Computed values

| Formula | Space group | System | Theory | Remark | Result |
|---|---|---|---|---|---|
| α-cristobalite SiO2(101) with 4.9 single silanols per nm² | - | band of the Si-O stretch of O bonded to Hf and Si (mixed with the Hf-O stretch of O bonded to Hf and Si; one mode per cell) at the reacting site before the step O-HfCl3* + Me2NNH2 → O-HfCl2(NHNMe2)* + HCl (earlier: HfCl4 binds at O-H and loses Cl as HCl), 1.6 nm² cell | r²SCAN+rVV10 | not checked against measurements | IR band intensity per simulation cell (electric field along the surface normal) 410 km/mol |
| monoclinic HfO<sub>2</sub> | - | Sr<sub>Hf</sub>–S<sub>O</sub> complex, charge +2, on the O site with 3 Hf at 2.04 to 2.14 Å, atom: S with 2 O at 1.65 to 1.66 Å, 4 Hf at 2.47 to 3.28 Å and 1 Sr at 3.00 Å, part of the defect | PBEsol ΔSCF on r²SCAN geometries | such values missed their lab check, which had only other elements | S 2p core-level shift with respect to S_O in the 0 charge state 4.68 eV |
| an extra W atom in organosilicate glass (SiCOH) with CH2 as a quarter of its bridges | - | charge +2, Fermi level at mid-gap, mean over cells' lowest sites | DD-PBE0 on r²SCAN geometries | not checked against measurements; the glass is a bond-switching model; this method may prefer other sites | insertion energy relative to an isolated W atom -0.50 eV |
| B4 Al<sub>0.67</sub>Sc<sub>0.33</sub>N with 8.33% As occupancy of the anion site | - | σ = 0, Al<sub>32</sub>Sc<sub>16</sub>N<sub>44</sub>As<sub>4</sub> SQS (one configuration), homogeneous P reversal, wurtzite → h-BN-like → inverted wurtzite | r2SCAN | the same calculation in r2SCAN+rVV10 missed its lab check; real films switch at far lower fields | intrinsic coercive field from the maximum slope of the switching path, forward 28.0 MV/cm; ideal coercive field from the steepest point of the switching energy profile, backward 28.9 MV/cm |
| Al(C<sub>2</sub>H<sub>5</sub>) on aluminum-terminated D0₂₃-structured ZrAl<sub>3</sub>(110) | - | - | optB88-vdW//rev-vdW-DF2 | the same calculation in rev-vdW-DF2 missed its lab check | formation energy with Al(s), CH<sub>4</sub>(g) and H<sub>2</sub>(g) as reference states 0.79 eV |
| β-Si<sub>3</sub>N<sub>4</sub>(10-10) with a mixed termination of 4.5 NH<sub>2</sub> nm⁻² and 4.5 NH nm⁻² | - | etch step (*N)2SiF2 + HF(g) + HF(g) → (*N)SiF3 + *NH + HF(g) (HF breaking the Si-N back bond, with a second HF as the proton's relay; once the site has reacted with 1 HF), 1.32 nm² slab model | r²SCAN+rVV10 | this method missed its lab check on barriers; a higher saddle may lie on the way; a proton is already shared or passed in the adsorbed state | E<sub>act</sub> (adsorbed reactants → TS) 2.07 eV |
| three-reactant thermal ALD of copper on the Cu(111) facet, with a [CuCl]3 dose, then a CH<sub>3</sub>CH<sub>2</sub>I dose, then a H<sub>2</sub> dose | - | doses: 10 Pa for 2 s then 100 Pa for 10 s then 100 Pa for 10 s, with 5 s purges | a mean-field microkinetic model on RPBE//rev-vdW-DF2 (worse than guessing on published processes) | this model missed its lab check; growth may be false or begin too cold, as the functionals may put it too far downhill; near this end, etching may be this functional's error | top of the ALD temperature window over a 50 to 400 °C sweep 350 °C |
| TiAlN<sub>2</sub> | I4<sub>1</sub>/amd | S bound to the Al vacancy, S coordinated by 2 N, one Ti_Al antisite, vacancy formation included, S from H<sub>2</sub>S releasing H<sub>2</sub>, removed Al referenced to elemental Al | r2SCAN | not checked against measurements | E<sub>sol</sub> (no ZPE) 6.28 eV; heat of solution with zero-point correction 6.22 eV |
| adsorbate-free Si(111) 2×2 reconstruction with adatoms and rest atoms | - | etch step NF3(g) → F (on 1 Si) + NF2 (on 1 Si) (NF3 breaking its N-F bond), A = 1.54 nm² per surface cell | transition-state theory on r²SCAN+rVV10 | not checked against measurements | log10(rate/s⁻¹) per free site, from the gas at 1 Torr and 25 °C 0.1; log10(rate/s⁻¹) per free site, from the gas at 1 Torr and 250 °C 1.2; log10(rate/s⁻¹) per free site, from the gas at 1 Torr and 600 °C 1.9; log10 of the surface reaction rate constant in s⁻¹ at 25 °C, from the adsorbed state 7.0; log10 of the surface reaction rate constant in s⁻¹ at 250 °C, from the adsorbed state 9.2 |
| beta-ZrF<sub>4</sub> (-111) | - | reaction Zr(Me2amd)2* + F* + H(Me2amd)(g) → Zr(Me2amd)3* + HF(g) (Me2amd = N,N'-dimethylacetamidinate) at a top Zr atom (originally bonded to 6 F), A = 1.80 nm² per surface cell | RPBE//r²SCAN+rVV10 | not checked against measurements | ΔE of ligand uptake 1.07 eV |
| AlN | - | Au<sub>i</sub>, defect charge +1, conc. 1E20 cm-3, w/o free-carrier scattering, directional avg. | PBEsol (partly with r²SCAN force constants) + T-matrix and Boltzmann transport | the same calculation in r2SCAN missed its lab check on dopants that give free carriers; the defect's scattering is probably a little low; rough, as an atom is too loosely held to be harmonic | κ<sub>L</sub> (300 K, massless defect, IFC perturbation only) 115 W/m-K |
| originally bare rutile-type SnO<sub>2</sub>(110) slab with 1.6 O nm⁻² removed and 2 Br added in place of each | - | reaction O(surface) + 2 HBr(g) → 2 Br(surface) + H2O(g), A = 1.29 nm² per surface cell | rev-vdW-DF2//r²SCAN+rVV10 | not checked against measurements; sensitive to the slab's thickness | average reaction energy from zero to this coverage -2.24 eV; mean reaction energy between 0.8 nm⁻² and this coverage -2.26 eV |
| GaAs | - | S<sub>As</sub>–Ga<sub>As</sub> complex, Cs-symmetric defect, net charge +1 | r2SCAN | the ground state's spin is unsure | mean bond length d_S–Ga from the defect S to its 4 nearest Ga atoms (64-atom host supercell, 1×1×1 k-mesh) 2.471 Å; total magnetic moment (spin contribution) 2 Bohr magnetons |
| Al_Ge point defect in unsupported puckered 2D GeSe | - | - | rev-vdW-DF2 | a lower bound, as the guest's own compounds aren't counted; not checked against measurements | formation energy of the neutral defect, Ge-rich, relative to face-centred cubic Al -0.27 eV; formation energy of the neutral defect, Se-rich, relative to face-centred cubic Al -0.57 eV |
| ZnSe | - | Se<sub>Zn</sub>, net spin moment: 0 μB for charge 0, 1 μB for charge -1 | HISS | a lower electronic state was found; such values missed their lab check | vertical excitation energy from the defect level to the CBM, initial charge state -1 1.90 eV; vertical emission energy for radiative capture of a hole by the defect in charge state -1 0.96 eV |
| V_O close to an interface of Si(001)/SiO<sub>2</sub>/Al-doped HfO<sub>2</sub> | - | 2.3 Å into the amorphous SiO2 from interface 2, the first interface of SiO2 with HfO2, total charge 0, reaction: Si-Si + H2 → Si-H + H-Si | r2SCAN | one path at one site in one model; not checked against measurements | energy of the reaction-path starting point relative to the neutral site and H<sub>2</sub> at infinite separation 0.09 eV; transition-state energy relative to the isolated neutral site and gas-phase H<sub>2</sub> 1.91 eV; final-state energy relative to the isolated neutral site and gas-phase H<sub>2</sub> -0.82 eV |
| reaction of SiH<sub>2</sub>Cl<sub>2</sub> with CH<sub>3</sub>CH<sub>2</sub>OH to form SiHCl<sub>2</sub>OCH<sub>2</sub>CH<sub>3</sub> and H<sub>2</sub> in the gas phase | - | - | ωB97X-D3(BJ) | - | internuclear separation of the reacting Si–H bond in the first reactant 1.47 Å; Mayer bond index for the Si-H bond that reacts in the first reactant 0.94; Hirshfeld partial charge on the Si atom of the first reactant 0.35 e; second reactant's reacting H–O bond length 0.96 Å; Mayer bond order of the reacting H-O bond in the second reactant 0.98 |
| amorphous ternary oxide containing gallium and zinc in a mole ratio of 1 to 1 | - | O atom (neighbours Ga at 1.92 Å (which has 4 O), Ga at 1.94 Å (4 O), Ga at 2.02 Å (4 O), Zn at 2.05 Å (4 O); 3.96 Å from the defect) at an O vacancy (charge +2; the missing O was bonded to 2 Ga and 1 Zn; nearest metals Ga at 2.0 Å, Ga at 2.1 Å, Zn at 2.5 Å, Ga at 3.3 Å and Ga at 3.4 Å), 1 eV smearing, energy calibration from the experimental ZnO peak position | r²SCAN with half a core hole | not checked against measurements; a learned potential made the glass | X-ray absorption cross-section σ at O K-edge peak 1 of 2 1.39 Mb; absolute height of the 2nd of 2 peaks in the oxygen K-edge absorption spectrum 1.31 Mb |
| Cl elimination from adsorbed PtCl2(CO)2 to adsorbed PtCl(CO)2 on Si-terminated PtSi(011) (lattice axes b < a < c) carrying 17.7 Pt/nm² | - | supercell area of 1.58 nm² | harmonic transition-state theory on rev-vdW-DF2 | this method missed its lab check on clean surfaces' barriers; the surface itself rearranges; may be too fast, as any rise to the separated fragments isn't counted | log10 γ at 300 °C, γ = reaction probability per gas-surface collision 0.0 |
| bilayer of H-MoSeTe (Se-Mo-Te from the bottom) with its upper layer shifted 7/12 of the cell's long diagonal from AbA AcA stacking | - | sites lettered from the bottom, anions in capitals, AbA BaB is at 1/3 | r²SCAN+rVV10 | not checked against measurements | energy relative to AbA BaB stacking 29.95 meV per unit cell; interlayer distance between facing atomic planes 3.539 Å; potential step (top vacuum minus bottom vacuum) 1407.3 mV |
| gas-phase reaction Mn(SiH3)(CO)5 → Mn(CO)5 + SiH3 | - | - | a collision-limit estimate on ωB97M-V//PBE0-D3(BJ) | not checked against measurements | log10 of the upper limit to the high-pressure-limit rate constant (s⁻¹) at 200 °C -10.5; log10 of the upper limit to the high-pressure-limit rate constant (s⁻¹) at 300 °C -5.5; log10 of the upper limit to the high-pressure-limit rate constant (s⁻¹) at 400 °C -1.9 |
| oxygen vacancy close to the interface between amorphous SiO<sub>2</sub> and (-201) β-Ga<sub>2</sub>O<sub>3</sub> | - | 1.2 Å into the β-Ga2O3 from interface 2, total charge +1, reaction: H in the O vacancy → the vacancy + H on a nearby anion | HSE06 + transition-state theory with a kT/h prefactor | one path at one site in one model; not checked against measurements | base-10 logarithm of the zero-point-corrected forward rate in s⁻¹ at 125 °C -12.5; base-10 logarithm of the zero-point-corrected forward rate in s⁻¹ at 400 °C -1.9; base-10 logarithm of the reverse rate constant (s⁻¹) including zero-point energy at 125 °C 7.3; base-10 logarithm of the reverse rate constant (s⁻¹) including zero-point energy at 400 °C 9.9 |
| fluorinated bixbyite In2O3(111), with 3.4 F per nm² | - | top In atom (originally bonded to 3 O and 3 F) carrying 1 NMe3, 1.78 nm² cell | r²SCAN+rVV10 | a state may be metastable | Bader charge on In 1.98 e; sum of the Bader charges of the ligands 0.17 e; outward atomic displacement of In 0.34 Å; shortest indium–surface bond length 2.16 Å; number of surface bonds retained by the In atom 6 |
| sapphire (Al<sub>2</sub>O<sub>3</sub>) | - | Cu<sub>i</sub>–Ga<sub>Al</sub> complex, charge +2, spin 1/2, about C1 symmetry, nucleus: Cu with 6 O at 1.90 to 2.04 Å and 2 Al at 2.24 to 2.25 Å, part of the defect and with the most spin | HSE06 | not checked against measurements | C<sub>Q</sub>(⁶³Cu) -122 MHz; EFG asymmetry parameter η 0.50 |